Computed values

Formula & Space group & Case & Method & Remark & Result \\
\hline
Mn3Fe2Ge3 & P63/mcm & Os substituting for Fe, 1 in 8 & DFT (r2SCAN) & - & near-Fermi-level density of states (DOS, window half-width ≈ 0.4 eV) 0.475 states/eV per atom; spin polarization near the Fermi level -29.09 %; net spin magnetic moment per cell 56.63 μ_B; max. atomic spin moment m_s 3.595 μ_B \\
Al2SiO5 & Cmcm & - & r2SCAN+D4 & - & directionally averaged hole effective mass (harmonic mean) 2.045 m0 \\
RhCo2Ni2Al5(110) slab & No. 123 & thickness t = 6.1 Å & hybrid DFT (HSE06) & doubtful: it includes the strain energy of another functional's geometry & surface energy σ 1.94 J m-2 \\
SrNiF4(010) slab & No. 36 & thickness t = 7.2 Å & r2SCAN+rVV10 & not the ground state & max. atomic spin moment m_s 1.754 μ_B \\
In3Ga3SeTe5 & No. 8 & freestanding sheet, 1L & DFT-LDA & - & theoretical band gap E_g 1.43 eV \\
CaMg5Sc4 & P4/mmm & neutral Sc-on-Mg antisite (site 1 of 3), 40-atom cell & DFT-LDA & - & near-Fermi-level density of states (DOS, window half-width ≈ 0.4 eV) 1.143 states/eV per atom \\
SnTiO3 & No. 2 & - & hybrid DFT (HSE06) & - & lattice parameter a 3.663 angstrom; length of lattice vector b 6.439 angstrom; c-axis length 6.834 angstrom \\
ordered PbS0.5Se0.5(010) slab & No. 69 & thickness t = 15.0 Å & BEEF-vdW & - & ionization potential 4.66 eV \\
Mn4AlZn3 & No. 139 & - & SOGGA & doubtful: it includes the strain energy of another functional's geometry & formation energy referenced to the P4/mmm phases of MnAl and MnZn -16.99 meV/atom \\
Ni3AgSn3(010) slab & No. 8 & thickness t = 4.1 Å & DFT (r2SCAN) & - & surface energy σ 1.04 J m-2 \\
LaRuGe & P4/nmm & - & DFT-LDA & - & near-Fermi-level density of states (DOS, window half-width ≈ 0.4 eV) 0.710 states/eV per atom \\
Co5Pd & No. 164 & silver atom occupying a palladium lattice site, doped with 25% silver & DFT (PBEsol) & - & near-Fermi-level density of states (DOS, window half-width ≈ 0.4 eV) 0.960 states/eV per atom; spin polarization near the Fermi level -50.49 %; net spin magnetic moment per cell 33.16 μ_B; max. atomic spin moment m_s 1.806 μ_B \\
Zr2TiC2(010) slab & No. 12 & thickness t = 9.3 Å & DFT-LDA & - & near-Fermi-level density of states (DOS, window half-width ≈ 0.2 eV) 0.540 states/eV per atom \\
RuCoNi(100) slab & No. 107 & thickness t = 10.2 Å & DFT (PBEsol) & - & near-Fermi-level density of states (DOS, window half-width ≈ 0.2 eV) 1.570 states/eV per atom; spin polarization near the Fermi level -10.13 %; max. atomic spin moment m_s 1.748 μ_B \\
Sc4As2SeS & No. 10 & neutral scandium-site vacancy (next to 3 As, 2 S and 1 Se), 32-atom supercell, elemental reference states & DFT (r2SCAN) & - & E_form 2.29 eV \\
lautite (CuAsS) & - & manganese atom occupying a copper lattice site, substitution level 1/8 & DFT (r2SCAN) & - & near-Fermi-level density of states (DOS, window half-width ≈ 0.4 eV) 0.131 states/eV per atom; spin polarization near the Fermi level -17.68 %; net spin magnetic moment per cell 4.803 μ_B; max. atomic spin moment m_s 4.218 μ_B \\